r²SCAN+rVV10 run on tetragonal ZnCd₂MgS₄ in I-4, #82 finished: B0 = 66 GPa
r²SCAN+U+rVV10 run on GeV2F12 in P21 finished: B0 = 26 GPa